Simulation summary

Task: estimate the PBE result for ScAlN₂ in C2/m, No. 12 (remark: doubtful: it includes the strain energy of another functional's geometry).
Answer: formation energy from the elements -1.47 eV atom⁻¹

Q: What does PBE+D3(BJ) give for Mo₄S₄Se₃Te in P3m1, No. 156 (biaxially strained by +2.25% in the (0001) plane)?
A: The ΔE vs. the undeformed cell is 13.01 meV atom⁻¹ and the average in-plane stress (tensile positive) is 4.906 GPa.